Calculations on a single Hf adatom at an A step (with a square microfacet) of Rh(111) with DFT-PBEsol yield a closest Rh contact distance at the base of the step of 2.51 angstrom, a Bader charge at the step's foot of 1.40 e and an unsigned Hirshfeld atomic spin moment at the foot of the step of 0.00 μB.